Crystal, Case, Method, Remark, "Activation energy of the reaction from the adsorbed state, from the local Arrhenius slope at 250 °C [eV]", Decadic logarithm of the rate coefficient in s⁻¹ for reaction out of the adsorbed state at 250 °C, log10(k_rev/s⁻¹) at 250 °C, Arrhenius activation energy for product desorption into the gas phase at 250 °C [eV], log10(k_des/s⁻¹) of the gaseous product at 250 °C, log10 of the reactive sticking probability at 250 °C
"Ru(dmbd)(CO)2* on a-HfO2 (6.7 OH per nm²), formed via Ru(dmbd)(CO)3 → Ru(dmbd)(CO)2* + CO", "reaction Ru(dmbd)(CO)2* + H2 → Ru(dmbd)(CO)2(H2) (which leaves the surface), 1.19 nm² cell, gas at 10 Pa", transition-state theory on rev-vdW-DF2//r2SCAN+rVV10, not checked against measurements; one patch of a glass that a learned potential made; the precursor's own reaction is doubtful, 0.64, 6.7, 8.7, 0.54, 12.6, -6.9